compound & symmetry & case & functional & remark & Y 3d XPS chemical shift vs. the equivalent site in the defect-free crystal [eV] & Y 3d core-level shift with respect to the site-averaged pristine bulk value [eV] \\
\hline
cubic Y$_{2}$O$_{3}$ & Ia$\bar{3}$, #206 & oxygen–oxygen complex ($\mathrm{O_{i}}$–$\mathrm{O_{i}}$), charge -2, atom: Y with 7 O at 2.16 to 2.48 Å, 2.2 Å from the defect & PBEsol ΔSCF on r²SCAN geometries & such values missed their lab check, which had only other elements & -0.88 & -0.91 \\